First-principles data

Q: What does r2SCAN+D3(BJ) give for NbS2 (P-6m2)?
A: The average DOS within approximately ±0.4 eV of the Fermi level is 0.700 states/eV per atom.

Q: What does r2SCAN+SOC give for Sc2PtPd (P4/mmm)?
A: The average DOS within approximately ±0.4 eV of the Fermi level is 0.592 states/eV per atom.

Task: estimate the HSE06 hybrid DFT result for the La_Au^× defect (site 1 of 3) in La2Au4GaSi3 (P-4m2) (simulation box of 30 atoms).
Answer: average DOS within approximately ±0.4 eV of the Fermi level 0.293 states/eV per atom

Q: What does DFT-LDA give for ZrTaSi (I4/mmm)?
A: The average DOS within approximately ±0.2 eV of the Fermi level is 0.514 states/eV per atom.

Q: What does DFT-LDA give for Mg12Zn2InGa3 (P-6)?
A: The average DOS within approximately ±0.4 eV of the Fermi level is 0.376 states/eV per atom and the ΔH_mix relative to Mg6ZnGa2 (P-62m) and Mg6ZnIn2 (P-62m) is 1.241 meV/atom.

Task: estimate the r2SCAN meta-GGA result for the Ru_Pt^× defect in RuPt (P4/nmm) (simulation box of 36 atoms).
Answer: avg. 1NN radial relaxation around the defect (+ outward, − inward) -0.032 Å and maximum atomic displacement in the host lattice 0.054 Å

Q: What does DSH give for Zn2HfSnO6 (P2_1/c)?
A: The theoretical E_g is 5.1 eV.

Q: What does HSE06 hybrid DFT give for Mg2Ge2PAs3 (C2)?
A: The average distance from As to its 4 nearest neighbors is 2.521 Å.